Computed values

crystal	symmetry	system	theory	remark	result
molybdenum	Im-3m, #229	ordered alloy with As on 1 of 16 Mo sites, neutral Mo15As supercell, space group Pm-3m, uniaxial tension along [100], transverse stresses relaxed	r2SCAN meta-GGA	-	ΔV/V_0 at 1% tensile strain 0.4 %; ΔV/V_0 at 2.5% tensile strain 1.0 %; ΔV/V_0 at 5% tensile strain 2.0 %; ΔV/V_0 at 7.5% tensile strain 3.0 %; ΔV/V_0 at 10% tensile strain 3.8 %; ΔV/V_0 at 12.5% tensile strain 4.4 %
Sn_6/CH3–Si(111) (one CH3 on each top-layer Si atom)	-	lowest-lying isomer found, unreacted with the support	HSE06+D3(BJ)//r2SCAN+rVV10	the same calculation in r2SCAN+rVV10 missed its lab check	average adatom–adatom binding energy per atom of the cluster, isolated-adatom reference (positive = attractive) 2.27 eV; per-atom atomization energy of the supported cluster, to free atoms and the bare surface 2.75 eV; E_4 + E_2 − E_N (adsorbed clusters, N the total number of atoms) 3.83 eV